Calculated properties

r²SCAN+rVV10 run on CsCaBiI6 [P312] finished: field gradient Vzz (Cs) = -1.29 ×10²¹ V/m², field gradient's asymmetry (Cs) = 0.00, quadrupole coupling size (Cs) = 0.107 MHz, highest NQR line (Cs) = 0.023 MHz, field gradient Vzz (Ca) = -0.118 ×10²¹ V/m², field gradient's asymmetry (Ca) = 0.00
r2SCAN meta-GGA run on AgInGeS3 [Cmcm] finished: field gradient Vzz (Ge) = 9.88 ×10²¹ V/m², field gradient's asymmetry (Ge) = 0.87, quadrupole coupling size (Ge) = 46.8 MHz, highest NQR line (Ge) = 7.30 MHz